Simulation summary

1. ordered In₀.₈Al₀.₁Ga₀.₁As (Cm, monoclinic): vdW-DF-C09 (remark: doubtful: it includes the strain energy of another functional's geometry) enthalpy of mixing ΔH_mix from the Imm2 end members In₄AlAs₅ and In₄GaAs₅ 0.470 meV per atom